formula  symmetry  case  method  remark  highest optical phonon frequency at Γ [cm-1]
Ag₃AsS₂Te₂  C2  with the lattice vectors of Ag₃SbS₂Te₂  r2SCAN meta-GGA  without LO-TO splitting  319
Cs2NaCdF6  Fm-3m  +1.2% biaxial strain in the (001) plane  PET-MAD-S 1.6 (machine-learned potential)  without LO-TO splitting  423
V3Cr  P4/mmm  -  DFT (PBEsol)  without LO-TO splitting  303
MnFe₂Ga₃  Cmmm  -  r2SCAN meta-GGA  without LO-TO splitting  325
GaAl₆BN₈  P4̄m2  biaxial ε∥ = +1%, (001) plane  r2SCAN meta-GGA  without LO-TO splitting  836
TiAl₃ (titanium trialuminide)  Pm3̄m  pressure: 12 GPa  HISS  without LO-TO splitting  418
In₃NSb₂  I4̄m2  -  DFT (PBEsol)  without LO-TO splitting  323
Al5InAs6  P-31m  -  r2SCAN meta-GGA  without LO-TO splitting  360